DFT results

B4As3N in P-43m by rev-vdW-DF2 → energy of mixing from BN and BAs in the F-43m structure 447.0 meV/atom
Cs2AgIrCl6 in Fm-3m by PBEsol → shear modulus (Hill average) 13.96 GPa, Young's modulus (Hill average) 37.24 GPa, elastic constant C11 55.16 GPa, elastic constant C12 28.29 GPa, elastic constant C44 14.33 GPa
TiPdTe4 in P-3m1, fixed PtPdTe4 cell by r2SCAN (remark: doubtful: the average over energy may be far from the value at the Fermi level itself, and can even change the other way) → density of states within about 0.2 eV of the Fermi level 0.497 states/eV per atom
Ta5V in P4/mmm by HSEsol → volume 17.0 Å³ per atom